Formula; Symmetry; Method; Calculated Eg (direct) [eV]
Rb2Te; P63/mmc; r2SCAN+rVV10; 2.013